DFT results

compound & symmetry & case & method & formation energy [eV] \\
\hline
La$_3$Re$_2$O$_{10}$ & C2/m, No. 12 & neutral O monovacancy, O-rich & r²SCAN & 3.06 \\
ScPt$_2$Cu & P4/mmm, No. 123 & neutral Sc monovacancy, Sc-rich & r²SCAN & 3.56 \\
MnFeGa & Pnma, No. 62 & neutral Mn monovacancy, Mn-rich & r²SCAN & 1.59 \\
rock salt barium monoselenide & Fm$\bar{3}$m, No. 225 & neutral Se monovacancy, Se-rich & r2SCAN+rVV10 & 4.94 \\
Cu$_2$CdSnSeS$_3$ & Cm, No. 8 & neutral Cu monovacancy, Cu-rich & r²SCAN & 0.57 \\
Ba$_3$Ag$_2$S$_4$ & C2/m, No. 12 & neutral S monovacancy, S-rich & r²SCAN & 3.05 \\
hübnerite (manganese tungsten oxide) & - & neutral W monovacancy, W-rich & r2SCAN+U & 11.10 \\
IrS2 & P-3m1 & neutral Ir vacancy, Ir-rich & r²SCAN & 2.59 \\
Cs$_2$CdS$_2$ & Ibam, No. 72 & neutral Cd monovacancy, Cd-rich & r2SCAN+rVV10 & 3.37 \\
β-NaFeO2-type cadmium germanium nitride & - & neutral N monovacancy, N-rich & r²SCAN & 2.04 \\
FeAlTiO5 & Cmc21 & neutral O vacancy, O-rich & r2SCAN+U & 3.50 \\
Ti$_5$Ir$_3$ & P4/mmm, No. 123 & neutral Ir monovacancy, Ir-rich & r²SCAN & 1.65 \\